According to r2SCAN meta-GGA, ZnHfO3 in R-3c has a bulk elastic modulus of 204 GPa. At the G0W0 with spin-orbit coupling level, Sr3Ga2O6 in I4/mmm shows a calculated band gap of 3.47 eV. According to r2SCAN meta-GGA, Ag13In2 in P-1 has a total magnetic moment per atom of 0.00 μB per atom. According to r2SCAN meta-GGA, Na2PdO2 in Immm has a total magnetic moment per atom of 0.00 μB per atom.